Calculated properties

* AgSnSb$_{2}$ (space group Cmmm): DFT (LDA) formation energy 0.1 eV per atom
* Sc2GeC (space group R3m): DFT-HSE06 formation energy -0.7 eV per atom
* HfPtSi (space group F$\bar{4}$3m): DFT-r2SCAN formation energy -1.1 eV per atom
* Sr2SCl2 (space group P-3m1): HSE06+D3(BJ) formation energy -2.7 eV per atom